Calculated properties

The reaction Ti-O + H2 → Ti-H + H-O of one molecule with one Ti-O bond in SrTiO3 in non-crystalline form (at one 1.8 Å bond picked as typical, with the attacked Ti bonded to 4 O, and the leaving O to 1 Ti and 4 Sr at angles of 83°, 86°, 106° and 120° to the bond, at the transition state) was studied in r2SCAN+rVV10 (remark: a learned potential made the glass; other bonds change too; reducing the cations instead may be far more favourable; the attacked bond doesn't fully break), where its Bader charge of the attacked Ti equals 2.17 e, its Bader charge of the leaving O equals -1.29 e, its Bader charge of the molecule's attacking H equals -0.50 e and its Bader charge of the transferred H equals 0.39 e.